r²SCAN run on CuS₂ (No. 58) (remark: not checked against measurements) finished: resistivity–mean free path product for transport along a, constant-λ approximation = 9.60 ×10⁻¹⁶ Ω m², b-axis ρ₀λ figure of merit in the constant-mean-free-path approximation = 15.0 ×10⁻¹⁶ Ω m², product of bulk resistivity and electron mean free path for current along c, with constant mean free path = 13.4 ×10⁻¹⁶ Ω m², product of bulk resistivity and electron mean free path, averaged over current directions, with constant mean free path = 12.2 ×10⁻¹⁶ Ω m²
r2SCAN+rVV10//rev-vdW-DF2 run on reaction Ti(N(CH3)2)2Cl* + Al(CH3)3Cl* → Ti(N(CH3)2)2(CH3)Cl* + Al(CH3)2Cl* on Al-terminated γ-TiAl(110) (remark: this method puts whole depositions too far uphill; the slab's lower magnetic state isn't used) finished: reaction energy relative to isolated adsorbed species, without coadsorbate interactions = -0.63 eV
ωB97M-V/SMD//B3LYP-D4 with no outer waters run on [BOF₂(OH)]²⁻ dissolved in water, tetrahedral geometry, singlet state finished: HOMO level = -8.686 eV, E(LUMO) (may correspond to a diffuse state) = 0.978 eV, gas-to-solution transfer energy (continuum solvent model) = -1052.0 kJ/mol, dipole moment about the center of mass = 7.11 D
HSE06-D3(BJ)//r2SCAN+rVV10 with a CCSD(T) cluster correction run on amorphous SiO₂ with a surface OH density of 4.1 nm⁻², reaction O-H* + SiH3(NiPr2) → O-SiH2(NiPr2)* + H2 (first ligand exchange), A_cell = 1.45 nm² (remark: not checked against measurements; includes a rearrangement after desorption; one patch of a glass that a learned potential made) finished: energy cost of releasing the product molecule from the surface into the gas phase = -0.22 eV
rev-vdW-DF2 run on CH₃NC(CH₃)NCH on the (101̄1) surface of ruthenium finished: smallest bond length between C of the adsorbate and Ru of the surface = 2.09 angstrom, smallest bond length between N of the adsorbate and Ru of the surface = 2.07 angstrom, longest C-N bond length in the adsorbate = 1.46 angstrom, r(C–C) within the adsorbate = 1.49 angstrom
rev-vdW-DF2 run on Zn_W defect in a free-standing 2H-WSe₂ monolayer (remark: a lower bound, as the guest's own compounds aren't counted; not checked against measurements) finished: neutral defect formation energy under W-rich conditions, with μ_Zn referenced to hcp Zn = 4.08 eV, neutral defect formation energy under Se-rich conditions, with μ_Zn referenced to hcp Zn = 2.60 eV
HSE06 + one-dimensional multiphonon theory run on Si-I, hydrogen interstitial defect, total spin moment of 1 μB in the 0 charge state and 0 μB in the -1 charge state, with a metastable structure in the 0 charge state (remark: one charge is never the lowest (negative U); other routes probably dominate; such values missed their lab check badly, and real capture can be far faster) finished: direct MPE electron capture cross section at 300 K (initial charge 0) = 1.7e-19 cm², direct MPE electron capture cross section at 150 K (initial charge 0) = 7.2e-21 cm², direct MPE electron capture cross section at 450 K (initial charge 0) = 1.7e-18 cm², direct multiphonon rate coefficient for electron capture at T = 300 K into the defect with initial charge q = 0 = 3.6e-12 cm³/s, Ea of the electron capture cross section around 300 K, defect initially in charge state 0 = 0.14 eV
scalar-relativistic CCSD(T) run on isolated Mg⁰–Ti⁰ atom pair, lowest-energy electronic solution found, head-on encounter, energy as ECM (remark: not checked against measurements) finished: r_min at 1000 eV = 0.4195 angstrom, r_min at 3000 eV = 0.2638 angstrom
r²SCAN run on low-density amorphous InGaZnO₄ (5.53 g/cm³), Zn atom (bonded to 4 O; 3.99 Å from the defect) at an O vacancy holding one H (charge +1; as H on metal; the missing O was bonded to 2 In and 1 Ga; nearest metals In at 2.1 Å, In at 2.2 Å, Ga at 2.9 Å, Zn at 3.8 Å and Zn at 4.1 Å) (remark: not checked against measurements; a learned potential made the glass; without the cell's charged background, about 0.2 eV higher per unit of positive charge; with the core hole its sign may differ) finished: initial-state chemical shift of the Zn 1s binding energy from its mean in the defect-free film = 0.12 eV, initial-state Zn 1s core-level binding energy shift relative to the same atom in the defect-free structure = 0.04 eV
ωB97M-V with measured sublimation enthalpies run on reaction Ni(Me-amd)2(g) → Ni(s) + 2 CH3NC(CH3)NCH2(g) + H2(g), Me-amd: N,N'-dimethylacetamidinate (remark: this method missed its lab check) finished: reaction enthalpy at 298 K = 1.36 eV
PBE0-D3(BJ)//ωB97X-D3(BJ) run on gas-phase dissociative electron attachment e⁻ + WCl5(SMe) → WCl4(SMe)⁻ + Cl (remark: not checked against measurements) finished: thermodynamic energy threshold E_thr at 0 K = -1.08 eV
B3LYP-D4/C-PCM with no outer waters run on CrF(H₂O)₅⁺ (aq), octahedral geometry, quintet state finished: highest harmonic frequency = 3841 cm^-1